S1 Se3 Sn2 [Pm] | r2SCAN with spin–orbit coupling | spin splitting ΔE_VB: 9 meV | conduction-band spin splitting: 8 meV
Ba2RhPdBi4 [Amm2] | r2SCAN+rVV10 | σ_abs/V for a small spherical nanoparticle in water at λ = 400–700 nm: 21 μm²/μm³ | σ_abs/V for a small spherical nanoparticle in water at λ = 700–1350 nm: 7.4 μm²/μm³
La1 P3 Zn3 [Pnma] | r2SCAN | electron density-of-states effective mass: 0.57 m₀ | effective density of states in the conduction band at 300 K: 1.1e+19 cm⁻³ | splitting between the lowest and second-lowest conduction bands: 0.00 eV | hole effective mass: 0.64 m₀ | m_dh*: 0.76 m₀ | valence-band effective DOS at 300 K: 1.7e+19 cm⁻³
HgZnBr4 [I41/a] | r2SCAN+rVV10 | m* of holes parallel to the (001) plane: 1.5 m₀ | hole effective mass along the c axis: 2.3 m₀